{"formula": "O4TaY", "sg": "Cmmm", "xc": "PBE", "remark": "doubtful", "conduction-band effective mass [m_e]": 0.89}